Simulation summary

Task: estimate the LDA result for SrZn5 (P6/mmm).
Answer: lowest optical phonon at the zone centre (negative if imaginary) 48.93 cm⁻¹

Q: What does HSE12s give for ordered Ta$_{0.5}$Nb$_{0.5}$P (#25) (-0.75% isotropic strain within the (010) plane)?
A: The density of states within about 0.2 eV of the Fermi level is 0.070 states/eV per atom, the energy relative to the unstrained cell is 1.997 meV/atom and the mean in-plane stress, positive in tension is -2.858 GPa.

Q: What does PET-OMat-S (machine-learned potential) give for AlAu$_3$ intermetallic (#221)?
A: The formation energy is -0.2 eV per atom.

Q: What does HSE06 give for the strontium lead fluoride SrPbF$_6$ (#148) (+2.25% [1$\bar{1}$00]/[11$\bar{2}$0] shear strain)?
A: The calculated smallest direct gap is 6.094 eV.

Q: What does SG4 give for ZnCd2Al2S6 (P1) (on the lattice of ZnCd2Al2Se6)?
A: The calculated band gap is 1.8 eV.

Q: What does PBEsol give for HfAgZn intermetallic (#187)?
A: The density of states within about 0.2 eV of the Fermi level is 0.526 states/eV per atom, the mean Fermi velocity is 5.026 10⁵ m/s, the Drude plasma energy (mean over directions) is 5.030 eV, the Drude plasma energy (in the basal plane) is 3.428 eV, the Drude plasma energy (along c) is 7.239 eV and the resistivity times mean free path, ρλ (mean over directions) is 11.38 10⁻¹⁶ Ω m².

Task: estimate the r2SCAN result for ordered Sn$_{0.5}$Ge$_{0.5}$S$_{0.25}$Se$_{0.75}$ (#160).
Answer: calculated smallest direct gap 0.413 eV

Task: estimate the r2SCAN result for Ti2NiAl3 (P3m1) (remark: without LO-TO splitting).
Answer: highest zone-center phonon 348 cm⁻¹

Q: What does LDA give for the tungsten molybdenum oxide WMo$_2$O$_8$ (#164) (+3% isotropic strain within the (0001) plane)?
A: The calculated band gap is 0.0 eV.

Q: What does HSEsol give for WPtRh intermetallic (#107)?
A: The calculated band gap is 0.0 eV.

Task: estimate the LDA result for Heusler TaCo$_2$Ga (-3.6% biaxial strain in (001), no Poisson relaxation).
Answer: density of states within about 0.2 eV of the Fermi level 0.953 states/eV per atom, mean Fermi velocity 2.148 10⁵ m/s, spin polarisation near the Fermi level -3.88 % and largest spin moment on one atom 0.444 μB

Q: What does r2SCAN give for the magnesium arsenide MgAs$_2$ (#11)?
A: The mean distance from the Mg site to its 10 nearest neighbours is 3.171 Å.

Q: What does HSE06 give for the gallium nitride GaN (#194)?
A: The calculated band gap is 2.6 eV.
In experiments on GaN (P63mc), the band gap is 3.39 eV (300 K).

Q: What does SevenNet-l3i5 (machine-learned potential) give for Cd5S3Se2 (I-4m2) (+2% uniaxial strain along [001])?
A: The lowest optical phonon at the zone centre (negative if imaginary) is 35.78 cm⁻¹.

Q: What does SevenNet-0 (machine-learned potential) give for WO3 (Pbcn) (remark: without LO-TO splitting)?
A: The highest zone-center phonon is 1059 cm⁻¹.

Task: estimate the HSE12 result for BeMg3TeS3 (R3m).
Answer: volume 23 Å³ per atom

Task: estimate the TM result for MgZrRuAu intermetallic (#99).
Answer: volume 17 Å³ per atom

Q: What does r2SCAN+rVV10 give for Pb$_5$Sn$_3$ intermetallic (#160)?
A: The formation energy is 0.2 eV per atom.

Task: estimate the HSE03 result for LaZnSi (I41md).
Answer: calculated band gap 0.0 eV

Task: estimate the HSE06 result for ordered Zr$_{1.5}$Ti$_{0.5}$N$_2$O (#8).
Answer: mean distance from Ti to its 6 nearest neighbours 2.094 Å and mean distance from Zr to its 6 nearest neighbours 2.182 Å

Task: estimate the HSE06 result for Ba$_2$InPO$_6$ (#225) (+2.25% isotropic strain within the (001) plane).
Answer: lowest optical phonon at the zone centre (negative if imaginary) 130.7 cm⁻¹

Task: estimate the PBEsol result for the strontium zinc oxide SrZnO$_2$ (#152).
Answer: mean electronic relative permittivity 4.007, long-wavelength refractive index (mean over directions) 2.002 and birefringence (extraordinary less ordinary index) 0.007

Q: What does HSE06 give for ordered Sc$_{0.5}$Ga$_{0.25}$Al$_{0.25}$N (#82) (+2.4% biaxial strain in (001), no Poisson relaxation)?
A: The calculated band gap is 3.9 eV.

Task: estimate the PBEsol result for MoRu$_2$Ni intermetallic (#187).
Answer: formation energy 0.1 eV per atom